Simulation summary

NaNiInCl$_{6}$ (P-31c, no. 163)
functional: r²SCAN+U
magnetic polarization J: 0.11 T